{"formula": "LaTaO4", "sg": "P2/c, No. 13", "xc": "PET-OMAD-S (machine-learned potential)", "shear modulus (VRH average) [GPa]": 52.02, "Hill-averaged Young's modulus [GPa]": 134.8, "Poisson's ratio (Hill)": 0.295, "polycrystalline longitudinal sound velocity [km s⁻¹]": 4.880, "v_t (polycrystal) [km s⁻¹]": 2.630, "Debye temperature from elastic constants [K]": 361.6}
{"formula": "Na4Sn2Se3STe2", "sg": "P1, No. 1", "xc": "DFT (PBEsol)", "shear modulus (VRH average) [GPa]": 4.59, "Hill-averaged Young's modulus [GPa]": 12.75, "Poisson's ratio (Hill)": 0.389, "polycrystalline longitudinal sound velocity [km s⁻¹]": 2.687, "v_t (polycrystal) [km s⁻¹]": 1.143}
{"formula": "In2PSb", "sg": "I-42d, No. 122", "xc": "PET-MAD-S 1.6 (machine-learned potential)", "shear modulus (VRH average) [GPa]": 24.55, "Hill-averaged Young's modulus [GPa]": 63.79, "C11 [GPa]": 74.00, "C12 [GPa]": 41.72, "C13 [GPa]": 42.70, "C33 [GPa]": 73.66}
{"formula": "Zr4Se3S5", "sg": "Cm, No. 8", "xc": "rVV10", "shear modulus (VRH average) [GPa]": 23.13, "Hill-averaged Young's modulus [GPa]": 57.37, "Poisson's ratio (Hill)": 0.240, "hole conductivity effective mass (directional harmonic mean) [m_e]": 0.585}
{"formula": "CaNi2InZn2", "sg": "P-3m1, No. 164", "xc": "MACE-MPA-0 (machine-learned potential)", "shear modulus (VRH average) [GPa]": 31.88, "Hill-averaged Young's modulus [GPa]": 82.21, "C11 [GPa]": 140.2, "C12 [GPa]": 57.06, "C13 [GPa]": 35.72, "C33 [GPa]": 79.55}
{"formula": "Sc2CF2", "sg": "R-3m", "xc": "vdW-DF2", "shear modulus (VRH average) [GPa]": 35.22, "Hill-averaged Young's modulus [GPa]": 88.55, "C11 [GPa]": 224.3, "C12 [GPa]": 55.34, "C13 [GPa]": 16.18}
{"formula": "CsRbH2I4", "sg": "I422, No. 97", "xc": "vdW-DF3-opt2", "shear modulus (VRH average) [GPa]": 4.30, "Hill-averaged Young's modulus [GPa]": 11.39, "C11 [GPa]": 19.41, "C12 [GPa]": 11.00, "C13 [GPa]": 7.55}
{"formula": "Zr5In", "sg": "Cmmm, No. 65", "xc": "DFT (PBEsol)", "shear modulus (VRH average) [GPa]": 35.37, "Hill-averaged Young's modulus [GPa]": 95.09, "Poisson's ratio (Hill)": 0.344, "polycrystalline longitudinal sound velocity [km s⁻¹]": 4.539, "v_t (polycrystal) [km s⁻¹]": 2.212, "Debye temperature from elastic constants [K]": 264.6}
{"formula": "Ta6Cd3Ag", "sg": "Amm2, No. 38", "xc": "PET-OMAD-S (machine-learned potential)", "shear modulus (VRH average) [GPa]": 55.01, "Hill-averaged Young's modulus [GPa]": 145.4, "Poisson's ratio (Hill)": 0.322, "polycrystalline longitudinal sound velocity [km s⁻¹]": 3.869, "v_t (polycrystal) [km s⁻¹]": 1.983, "Debye temperature from elastic constants [K]": 251.6}
{"formula": "V4NiGaC2", "sg": "P-6m2, No. 187", "xc": "MACE-MPA-0 (machine-learned potential)", "shear modulus (VRH average) [GPa]": 47.22, "Hill-averaged Young's modulus [GPa]": 129.7, "C11 [GPa]": 275.1, "C12 [GPa]": 120.4, "C13 [GPa]": 133.8, "C33 [GPa]": 216.9}
{"formula": "Zr2SnSe3Te3", "sg": "P3m1, No. 156", "xc": "r2SCAN+rVV10", "shear modulus (VRH average) [GPa]": 16.41, "Hill-averaged Young's modulus [GPa]": 41.44, "C11 [GPa]": 87.99, "C12 [GPa]": 25.28, "C13 [GPa]": 9.03, "C33 [GPa]": 33.72}
{"formula": "InAl2P2Bi", "sg": "Cm", "xc": "PET-OMAD-S (machine-learned potential)", "shear modulus (VRH average) [GPa]": 28.80, "Hill-averaged Young's modulus [GPa]": 74.51, "Poisson's ratio (Hill)": 0.294, "polycrystalline longitudinal sound velocity [km s⁻¹]": 4.519, "v_t (polycrystal) [km s⁻¹]": 2.442, "Debye temperature from elastic constants [K]": 276.8}